According to DFT-r2SCAN, the (101) surface plane of CaAgGe (Pnma, No. 62) (remark: on (101), N next to Ca, H to Ca and Ge) has an energy barrier for dissociating gaseous NH3 on the surface (r²SCAN) of 0.29 eV, a r²SCAN barrier height ΔE‡ for dissociating adsorbed NH3 of 1.13 eV and a r2SCAN TS energy for NH3 dissociation relative to the gas-phase molecule and clean surface of 0.29 eV.
At the DFT-r2SCAN level, the (10-1) surface plane of Fe3Al3Si2 (P1, No. 1) (remark: on the first side of (10−1), with the saddle 0.38 eV below the gas) shows an energy barrier for dissociating gaseous NH3 on the surface (r²SCAN) of 0.00 eV.